Simulation summary

Task: estimate the r2SCAN+rVV10 result for the (010) surface of La2NiPtO6 in P21/c, monoclinic (5.7 Å thick film).
Answer: ionization energy 5.24 eV

Q: What does r2SCAN+D3(BJ)-ATM give for the (100) surface of antiperovskite Sr3GeO in Pnma, orthorhombic (14.2 Å thick film)?
A: The ionization energy is 1.84 eV.

Q: What does SOGGA give for the (110) surface of ZrPbO4 in I41/a, tetragonal (5.5 Å thick film)?
A: The ionization energy is 5.82 eV.

Task: estimate the r²SCAN result for the (110) surface of Ni2Ge3O8 in C2/m, monoclinic (4.9 Å thick film).
Answer: ionization energy 6.53 eV

Task: estimate the rVV10 result for a 2D slab of rhombohedral As (layer count 2).
Answer: ionization energy 4.78 eV

Q: What does r²SCAN give for the (11-20) surface of Cd2ZnSe3 in P3m1, trigonal (10.5 Å thick film)?
A: The ionization energy is 5.95 eV.

Task: estimate the r2SCAN+rVV10 result for the (100) surface of Mg2HgZn2Te5 in Imm2, orthorhombic (4.4 Å thick film).
Answer: ionization energy 5.69 eV

Q: What does HSE06 give for the (010) surface of OsTe2 in Pnnm (12.8 Å film)?
A: The ionization energy is 5.03 eV.

Task: estimate the HSE06 result for the (001) surface of Ca3TaN3 in Cmcm, orthorhombic (10.2 Å thick film).
Answer: ionization energy 3.36 eV

Task: estimate the PBEsol result for the (100) surface of Sr2IrCuO6 in I4/m, tetragonal (5.3 Å thick film) (remark: not the ground state).
Answer: ionization energy 4.61 eV

Q: What does HSEsol give for the (010) surface of RbNbS3 in Cmc21, orthorhombic (12.2 Å thick film)?
A: The ionization energy is 5.05 eV.

Task: estimate the HISS result for a 2D slab of KSnFI2 in P21/m, monoclinic (layer number N = 1).
Answer: ionization energy 6.24 eV

Q: What does r²SCAN give for the (010) surface of ScAgF4 in P21/c, monoclinic (7.8 Å thick film)?
A: The ionization energy is 6.67 eV.

Task: estimate the mBEEF result for the (100) surface of AgSbS in Pnma, orthorhombic (18.5 Å thick film).
Answer: ionization energy 5.01 eV

Task: estimate the HSE06+D3 result for a sheet of YHBrI in P63mc (3 layers) (remark: doubtful).
Answer: ionization energy 6.29 eV

Q: What does r²SCAN give for the (100) surface of LaBiO2Te in I4mm, tetragonal (6.1 Å thick film)?
A: The ionization energy is 4.60 eV.

Q: What does PBEsol give for a neutral V_Te center in a sheet of TeAsCl (36-atom host supercell) (remark: doubtful)?
A: The ionization energy is 6.12 eV.

Task: estimate the LDA result for the (100) surface of Rb2SrSnTe4 in I-42m, tetragonal (13.0 Å thick film).
Answer: ionization energy 5.44 eV

Q: What does r2SCAN+rVV10 give for a 2D slab of MnPt3O8?
A: The ionization energy is 7.49 eV.

Task: estimate the r²SCAN result for a sheet of HfSn4SSe9 (remark: doubtful).
Answer: ionization energy 6.19 eV

Task: estimate the WC result for the (100) surface of Cu2InAlS4 in I-42m, tetragonal (13.5 Å thick film).
Answer: ionization energy 4.64 eV

Task: estimate the PBEsol result for a (11-20) thin film of RbBS2 (thickness ~8 Å, Na replacing the outermost Rb atoms).
Answer: ionization energy 5.00 eV

Q: What does vdW-DF3-opt1 give for the (001) surface of Bi2O2S in Pnnm, orthorhombic (9.5 Å thick film)?
A: The ionization energy is 4.91 eV.

Task: estimate the HISS result for the (110) surface of La2OSe2 in Cmc21, orthorhombic (8.0 Å thick film).
Answer: ionization energy 5.83 eV